AlH5C6OCl2 (space group P-1, No. 2) was studied in r2SCAN+rVV10, where its bulk modulus B equals 12 GPa.